tetragonal CuAgTi2 (P4mm), in the Hf2AgCu lattice / r2SCAN / mean nearest-neighbour (NN) spacing 2.816 Å / average Ti-site bond length (14 nearest neighbors) 3.062 Å
monoclinic BiCdS2I (C2/m), in the MgBiS2I lattice / HSE06 / mean nearest-neighbour (NN) spacing 2.662 Å / average Cd-site bond length (6 nearest neighbors) 2.783 Å
orthorhombic PtLuSi (Pnma), in the HfPtSi lattice / PBEsol / mean nearest-neighbour (NN) spacing 2.543 Å / average Lu-site bond length (15 nearest neighbors) 3.021 Å
orthorhombic MoW2TaAs4 (Pmm2), in the TaW2MoP4 lattice / r2SCAN / mean nearest-neighbour (NN) spacing 2.467 Å / average As-site bond length (6 nearest neighbors) 2.474 Å
rhombohedral In4HgSb4Se (R3m), in the HgIn4As4Se lattice / r2SCAN / mean nearest-neighbour (NN) spacing 2.627 Å / average Sb-site bond length (4 nearest neighbors) 2.666 Å
tetragonal AlMn2Ge (I4mm), in the Mn2GaGe lattice / r2SCAN (remark: doubtful: the cells may be in different spin or electronic states, so their differences needn't come from the stated change) / mean nearest-neighbour (NN) spacing 2.519 Å / average Al-site bond length (10 nearest neighbors) 2.774 Å
CdZn2Se3 (P31m), on the lattice of CdZn2S3 / r2SCAN / mean nearest-neighbour (NN) spacing 2.370 Å / average Se-site bond length (4 nearest neighbors) 2.408 Å
trigonal Ta2Li2SeS3 (P3m1), uniaxially strained by +1.5% along [1-100], zero transverse strain / r2SCAN / mean nearest-neighbour (NN) spacing 2.526 Å / minimum first-shell coordination distance d_min of Se 2.596 Å / maximum first-shell Se–neighbour separation r_max 2.681 Å